orthorhombic BiLaTe (100) in Pnma, slab thickness = 4.0 Å by HSE06 → workfunction 3.88 eV
orthorhombic NbPtSi (110) in Pnma, slab thickness = 4.9 Å by EV93 → workfunction 4.22 eV
tetragonal Nb5W3 (110) in P4/mmm, slab thickness = 4.5 Å by PBEsol → workfunction 4.54 eV
orthorhombic B4Zr3 (010) in Immm, slab thickness = 8.8 Å by SOGGA → workfunction 4.10 eV
tetragonal MoNb5 (110) in P4/mmm, slab thickness = 4.6 Å by HISS → workfunction 4.54 eV
SrPtIn in Pnma, (010) surface, 6.8 Å film by PBEsol → workfunction 3.18 eV
BaSr3Sb2O in I4mm, (100) surface, 12.4 Å film by r²SCAN → workfunction 2.85 eV
Cu3Sn, slab model of the (001) surface, approximately 10 Å thick, with In on the outermost Sn sites by PBEsol → workfunction 4.40 eV